Calculations on the (001) tetragonal AgCu surface [P4/nmm] with r2SCAN meta-GGA (remark: on (001), next to Ag) yield a r2SCAN activation energy for dissociation of adsorbed H2O of 1.33 eV, an E_a(H2O(g) dissociative adsorption, r2SCAN) of 1.07 eV, a H2O dissociated-state energy with the fragments next to each other (r2SCAN meta-GGA) of 0.54 eV and a r2SCAN transition-state energy for H2O dissociation of 1.069 eV.
With r2SCAN meta-GGA, we obtain for ZrIn2Ga [I4/mmm] a total magnetic moment per atom of 0.00 μB per atom.